| Crystal | Symmetry | Functional | Remark | Magnetization M [μB per atom] |
|---|---|---|---|---|
| Ni5LaSb3 | Cmcm, orthorhombic | r2SCAN | - | 0.00 |
| OsSbP | P21/c, monoclinic | r2SCAN | - | 0.00 |
| Sn2RhLa | Cmcm, orthorhombic | PBE | - | 0.00 |
| Os4CeB4 | P42/nmc, tetragonal | PBE | - | 0.00 |
| GaMnSb2O6 | P1, triclinic | r²SCAN+rVV10 | the magnetic order is undecided | 0.40 |
| OsK2Br4F2 | I4/mmm, tetragonal | r²SCAN+rVV10 | - | 0.00 |
| Cs2SO4 | P63mc, hexagonal | r²SCAN+rVV10 | - | 0.00 |
| MnAs2O5 | P1, triclinic | r²SCAN+U | - | 0.00 |
| LaEu2Pd4As4 | Pmmm | r2SCAN | the magnetic order is undecided | 1.25 |
| Ag3K2CsSb2 | R-3m, rhombohedral | r2SCAN | - | 0.00 |
| Mn2NiCl6 | C2/m, monoclinic | PBE | - | 0.00 |
| Cs3BAs2 | C2/c, monoclinic | r²SCAN+rVV10 | - | 0.00 |